Calculated properties

With r²SCAN+rVV10, we obtain for OH adsorbed on bare amorphous HfO2 (coverage 0.84 per nm², intact) (remark: one small patch, and a learned potential made the glass) a shortest O(adsorbate)-Hf(surface) bond length of 1.92 Å and a largest change in oxygen-hydrogen bond length on adsorption of -0.012 Å.